Calculated properties

We ran r2SCAN + T-matrix and Boltzmann transport on an interstitial As atom in rhombohedral ZnInGaO4 (R3m, No. 160) (ordered model, charge +3, no free-carrier scattering, averaged over directions) (remark: this method missed its lab check on dopants that give free carriers; the defect's scattering is probably a little low; the real, disordered material conducts heat much less well; rough, as an atom is too loosely held to be harmonic) and found that its κph (T = 300 K, n_def = 1 × 10¹⁷ cm⁻³) is 23.9 W/m-K, its κph (T = 300 K, n_def = 1 × 10¹⁸ cm⁻³) is 23.4 W/m-K, its lattice thermal conductivity at room temperature for a defect concentration of 1 × 10¹⁹ cm⁻³ is 20.3 W/m-K and its lattice thermal conductivity κL (300 K, 1e20 defects/cm³) is 12.0 W/m-K.
We ran PBEsol (partly with r2SCAN force constants) + T-matrix and Boltzmann transport on Ga-site La in GaN (charge +1, 1 unpaired electron, no free-carrier scattering, 1e20 defects/cm³, averaged over directions) (remark: the same calculation in r2SCAN missed its lab check on dopants that give free carriers; the defect's scattering is probably a little low; leaves out scattering by the defect's spin or reorientation; rough, as its electronic state depends on the k-points; sensitive to a small gap between the defect's levels) and found that its lattice thermal conductivity at room temperature with a boundary scattering length of 20 nm is 15.2 W/m-K, its lattice thermal conductivity at room temperature with a boundary scattering length of 100 nm is 30.8 W/m-K and its lattice thermal conductivity at room temperature with a boundary scattering length of 1000 nm is 47.8 W/m-K.